Formula  Space group  Case  Theory  Result
Sn$_{2}$PbSi$_{5}$  P$\bar{4}$2m, #111  -1.5% uniaxial strain along [001]  DFT-r2SCAN  strain energy 1.478 meV atom⁻¹; uniaxial stress (tension positive) -1.185 GPa
Na$_{2}$CsNbO$_{4}$  I$\bar{4}$2m, #121  -2% biaxial strain in the (001) plane  DFT (LDA)  strain energy 4.708 meV atom⁻¹; mean in-plane stress σ$_{∥}$ (positive = tensile) -2.260 GPa
K$_{2}$CaH$_{3}$F  Immm, #71  +1% biaxial strain in the (001) plane  DFT-PBEsol  strain energy 0.651 meV atom⁻¹; mean in-plane stress σ$_{∥}$ (positive = tensile) 0.671 GPa
beta-lead(IV) oxide  -  +2.4% biaxial strain in the (100) plane, other dimensions held  PET-OMAD-S (machine-learned potential)  strain energy 14.23 meV atom⁻¹; mean in-plane stress σ$_{∥}$ (positive = tensile) 6.348 GPa
Ga2AlPAs2  I-4m2  +0.8% biaxial strain in the (001) plane  BEEF-vdW  strain energy 0.941 meV atom⁻¹; mean in-plane stress σ$_{∥}$ (positive = tensile) 0.887 GPa
SrBiBS4  C2/m  +2.4% biaxial strain in the (100) plane  DFT-r2SCAN  strain energy 5.595 meV atom⁻¹; mean in-plane stress σ$_{∥}$ (positive = tensile) 1.463 GPa
MgHgBeS3  Imm2  -4.5% biaxial strain in the (001) plane, other dimensions held  DFT (LDA)  strain energy 42.25 meV atom⁻¹; mean in-plane stress σ$_{∥}$ (positive = tensile) -8.234 GPa
lithium thioantimonate (Li$_{3}$SbS$_{4}$)  P$\bar{4}$3m, #215  +0.5% biaxial strain in the (001) plane  DFT-PBEsol  strain energy 0.119 meV atom⁻¹; mean in-plane stress σ$_{∥}$ (positive = tensile) 0.178 GPa